Computed values

compound	space group	case	theory	remark	result
NbSi5C6	P3m1, No. 156	carbon-site boron (B_{C}) (site 3 of 6), 16.7% B-doped	PBEsol	-	electronic density of states near the Fermi level (within about 0.4 eV) 0.097 states/eV per atom
ordered In0.25Ga0.75N	Cm, No. 8	(010) facet, d_slab = 6.5 Å	r2SCAN+D3(BJ)	doubtful: it includes the strain energy of another functional's geometry	surface energy γ 1.99 J/m2
Zn2SeTe	R3m	(11-20) surface, 8.3 Å film	PW91	doubtful: it includes the strain energy of another functional's geometry	surface energy γ 0.22 J/m2
Ti5Te4	I4/m	(001) surface, 3.7 Å film	optB88-vdW	-	ionization energy 4.14 eV
VSSe	P3m1, No. 156	two-dimensional (2D) nanosheet, 2 monolayers	RPBE	-	electronic density of states near the Fermi level (within about 0.2 eV) 0.765 states/eV per atom
Hf2SSeTe2	Cm, No. 8	two-dimensional (2D) nanosheet, 4 monolayers	PBE+D3(BJ)	-	cleaving energy 0.46 J/m2
Si2CN4	Aea2	(100) surface, 8.3 Å film	optB88-vdW	-	ionization energy 6.66 eV
Al2H3P3O9	P6_3/m, No. 176	-	SevenNet-0 (machine-learned potential)	-	ΔEf -2.09 eV atom⁻¹
Ga6P5As	P3m1, No. 156	-	PBEsol	-	lattice constant a 3.872 Å; c-axis length 18.95 Å
brucite-type H2NiO2	-	two-dimensional (2D) nanosheet, 2 monolayers	LDA+U	-	largest on-site spin moment 1.701 μB
ordered InSe0.5S0.5	R3m, No. 160	-	PBE+D3(BJ)	-	average volume per atom 27.7 Å3/atom
zirconium selenide (ZrSe2)	P2_1/c, No. 14	selenium-site arsenic (As_{Se}) (4-fold site), sublattice concentration 1/16	r2SCAN	-	ΔE_sub 1.94 eV
ordered Sc0.5Al0.5N	R3m, No. 160	neutral vacancy on the scandium sublattice (V_{Sc}), 28 atoms per supercell	PBE	-	net spin magnetic moment per cell 3.001 μB; largest on-site spin moment 0.507 μB
Be3ZnSTeSe2	Cm	(010) surface, 15.2 Å film	HSE06@PBE	-	electron affinity χ 3.68 eV
Al2NP	R-3m, No. 166	-	r2SCAN	-	electronic density of states near the Fermi level (within about 0.4 eV) 0.166 states/eV per atom
GaBNSb	R3m	(11-20) surface, 3.5 Å film	LDA	-	electron affinity χ 3.61 eV